Calculated properties

PET-OMAD-S (machine-learned potential) run on cubic GaMgPdRh (No. 216) finished: G_VRH = 35.26 GPa, polycrystalline Young's modulus (Hill) = 97.87 GPa, elastic stiffness c11 = 156.2 GPa, elastic stiffness c12 = 139.8 GPa, elastic stiffness c44 = 82.50 GPa, Voigt-Reuss-Hill Poisson ratio ν_VRH = 0.388
MACE-MPA-0 (machine-learned potential) run on orthorhombic Cd₄MgO₇Zn₂ (No. 44) finished: G_VRH = 26.21 GPa, polycrystalline Young's modulus (Hill) = 72.48 GPa, highest Γ-point phonon frequency of the simulation cell = 504.3 cm⁻¹, enthalpy of mixing ΔH_mix from the Imm2 end members MgZn₆O₇ and MgCd₆O₇ = 7.005 meV atom⁻¹, Voigt-Reuss-Hill Poisson ratio ν_VRH = 0.383, longitudinal wave velocity of the polycrystalline aggregate = 4.904 km/s
MACE-MPA-0 (machine-learned potential) run on orthorhombic Fe₂Re₂ScTi (No. 44) finished: G_VRH = 71.94 GPa, polycrystalline Young's modulus (Hill) = 190.9 GPa, highest Γ-point phonon frequency of the simulation cell = 305.9 cm⁻¹, Voigt-Reuss-Hill Poisson ratio ν_VRH = 0.327, longitudinal wave velocity of the polycrystalline aggregate = 5.196 km/s, transverse sound velocity v_t of the polycrystalline aggregate = 2.634 km/s
HSE06 run on rhombohedral AsBiIrLiO₆ (No. 146) finished: G_VRH = 49.55 GPa, polycrystalline Young's modulus (Hill) = 128.0 GPa, elastic stiffness c11 = 267.1 GPa, elastic stiffness c12 = 121.4 GPa, elastic stiffness c13 = 50.79 GPa, elastic stiffness c33 = 96.52 GPa
Stillinger-Weber (force field) run on Zn3CdSSe2Te (Pm) finished: G_VRH = 33.41 GPa, polycrystalline Young's modulus (Hill) = 86.82 GPa, highest Γ-point phonon frequency of the simulation cell = 408.8 cm⁻¹, enthalpy of mixing ΔH_mix from the Amm2 end members Cd₄SSe₂Te and Zn₄SSe₂Te = 14.80 meV atom⁻¹, Voigt-Reuss-Hill Poisson ratio ν_VRH = 0.299, longitudinal wave velocity of the polycrystalline aggregate = 4.705 km/s
PBEsol run on In3P2As (Imm2) finished: G_VRH = 30.33 GPa, polycrystalline Young's modulus (Hill) = 78.39 GPa, Voigt-Reuss-Hill Poisson ratio ν_VRH = 0.292, empirical Vickers hardness estimate = 4.579 GPa, longitudinal wave velocity of the polycrystalline aggregate = 4.515 km/s
PET-OMat-S (machine-learned potential) run on orthorhombic HfNiSi₃Zr (No. 38) finished: G_VRH = 58.20 GPa, polycrystalline Young's modulus (Hill) = 150.4 GPa, Voigt-Reuss-Hill Poisson ratio ν_VRH = 0.292, longitudinal wave velocity of the polycrystalline aggregate = 5.302 km/s, transverse sound velocity v_t of the polycrystalline aggregate = 2.874 km/s, elastic Debye temperature θ_D = 377.3 K
BEEF-vdW run on rhombohedral AuBrO₂Sr₂ (No. 166) finished: G_VRH = 16.98 GPa, polycrystalline Young's modulus (Hill) = 45.14 GPa, elastic stiffness c11 = 73.24 GPa, elastic stiffness c12 = 36.15 GPa, elastic stiffness c13 = 25.72 GPa